Simulation summary

## amorphous indium gallium zinc oxide with an atomic ratio of In:Ga:Zn = 1:3:2, O atom (bonded to 2 Ga and 1 Zn; 2.07 Å from the defect) at interstitial H (charge +1; as a hydroxyl; nearest metals Ga at 2.3 Å, Zn at 2.4 Å, Zn at 2.7 Å, Zn at 2.7 Å and Ga at 3.2 Å)
HSE06 on r2SCAN geometries results
remark: such values missed their lab check; a learned potential made the glass
¹⁷O C_Q: 5.48 MHz

## amorphous Si<sub>3</sub>N<sub>4</sub>, surface groups: 4.3 NH<sub>2</sub>/nm² + 4.3 NH/nm², reaction [C2H3O2]* + RuCpEt(CO)2 → [C2H3O2]Ru(C5H5)Et(CO)* + CO (RuCpEt(CO)2 = dicarbonyl(cyclopentadienyl)(ethyl)ruthenium) at a full inhibitor layer of acetic acid (bound by AcOH + NH2* → C2H3O2* + NH3; 4.3 per nm²), 1.16 nm² of surface per supercell
optB88-vdW//r2SCAN+rVV10 results
remark: not checked against measurements; its edge-sharing tetrahedra may be unusually reactive; one patch of a glass that a learned potential made; the separated products may be too high; the slab has a lower form
E(separated products) − E(separated reactants): 1.04 eV

## oxygen interstitial defect in a-Ga-Zn-O, Ga/Zn = 2/1, O_a–O_b peroxo species when q = 0, r(O_a–Ga) = 1.94, 1.96 Å, r(O_b–Ga) = 1.89 Å, r(O_b–Zn) = 2.33 Å
HSE06 (relaxed in HSE06) results
remark: a learned potential made the glass; not checked against measurements, and a related check on crystals missed; one site in one model
(0/−) level's depth below the conduction band minimum: 1.73 eV
(−/2−) level's depth below the conduction band minimum: 1.70 eV
(0/2−) level relative to the valence band maximum: 1.12 eV
(0/−) level relative to the valence band maximum: 1.10 eV
(−/2−) level relative to the valence band maximum: 1.13 eV

## wurtzite GaN (P63mc), Ge on N's site, charge +1, spin 1, about C3v symmetry, nucleus: Ga with 4 N at 1.92 to 1.96 Å, 4.98 Å from the atom with the most spin, mean of 6 alike
HSE06 results
remark: the isotropic part lacks core polarization
⁶⁹Ga isotropic hyperfine coupling: 8.44 MHz
dipolar hyperfine coupling T(⁶⁹Ga) (A∥ = A<sub>iso</sub> + 2T): 2.08 MHz